Simulation summary

With at 0 K, LDA, we obtain for NaSrBiF6 [P3] a largest clamped Pockels coefficient r of 1.51 pm/V, a largest clamped n³r of 7.9 pm/V and a largest clamped n³r over the permittivity along the field of 0.25 pm/V.